Calculated properties

HSE06//r²SCAN+rVV10 predicts that the reaction OH(surface) + 1/2 Cl2(g) → Cl(surface) + 1/2 O2(g) + 1/2 H2(g) on α-quartz SiO2(0001) with 9.7 geminal silanols per nm², after replacing 6.3 OH per nm² by Cl (1.44 nm² cell) (remark: not checked against measurements) has a mean energy change of the reaction on going from zero to this coverage of 2.12 eV. r²SCAN+rVV10 predicts that the reaction H(surface) + HCl(g) → Cl(surface) + H2(g) on Si0.5Ge0.5(100)-2×1 with one H per dimer atom, post-replacement of 0.8 H/nm² with Cl (A = 1.23 nm² per surface cell) (remark: this method missed its lab check on metals; one random arrangement of the alloy) has a mean energy change of the reaction on going from zero to this coverage of -0.87 eV. RPBE//r²SCAN+rVV10 gives the reaction OH(surface) + 1/2 F2(g) → F(surface) + 1/2 O2(g) + 1/2 H2(g) on a-Al2O3 with surface OH (rearranged structure) after OH → F exchange at 0.9 sites/nm² (A = 1.11 nm² per surface cell) (remark: not checked against measurements; one patch of a glass that a learned potential made) a mean energy change of the reaction on going from zero to this coverage of -0.98 eV. RPBE//r²SCAN+rVV10 gives the reaction O(surface) + 2 HBr(g) → 2 Br(surface) + H2O(g) on (-111) surface of monoclinic ZrO2, bare at first, after ligand exchange of 3.0 O per nm² at a ratio of 2 Br per O (A = 1.33 nm² per surface cell) (remark: not checked against measurements) a mean energy change of the reaction on going from zero to this coverage of -0.76 eV and a coverage-averaged reaction energy, 1.5 nm⁻² → this coverage of -0.28 eV. rev-vdW-DF2//r²SCAN+rVV10 gives the reaction 1/2 H2(g) → H(surface) on Al(110) slab, initially bare, with H surface coverage of 6.7 atoms per square nanometre (A = 0.90 nm² per surface cell) (remark: r2SCAN+rVV10 missed its lab check; a rebuilt layer, which a real surface needn't reach) a mean energy change of the reaction on going from zero to this coverage of 0.00 eV and a coverage-averaged reaction energy, 4.4 nm⁻² → this coverage of -0.06 eV. HSE06//r²SCAN+rVV10 gives the reaction HCl(g) → HCl(surface, split or whole) on initially clean amorphous InGaZnO4 after adsorption of 6.0 HCl/nm² (A = 1.16 nm² per surface cell) (remark: not checked against measurements; a rebuilt layer, which a real surface needn't reach; one patch of a glass that a learned potential made) a mean energy change of the reaction on going from zero to this coverage of -1.64 eV and a coverage-averaged reaction energy, 3.4 nm⁻² → this coverage of -1.14 eV. RPBE//r²SCAN+rVV10 gives the reaction HBr(g) → Br(surface) + 1/2 H2(g) on initially bare TiN(100), after adsorbing 1.4 Br per nm² (0.71 nm² cell) (remark: not checked against measurements) a mean energy change of the reaction on going from zero to this coverage of -1.45 eV. r²SCAN+rVV10 predicts that the reaction NH3(g) → N(surface) + 3/2 H2(g) on Ni(100) slab, initially bare, with N surface coverage of 8.3 atoms per square nanometre (A = 0.96 nm² per surface cell) (remark: this method missed its lab check; its electronic state is in doubt) has a mean energy change of the reaction on going from zero to this coverage of -0.03 eV.